compound; space group; theory; average volume per atom [Å^3/atom]
BaMnIrO6; Ima2, #46; r2SCAN+U; 13.5
Cs4KBr5; R-3m; r2SCAN meta-GGA; 46.1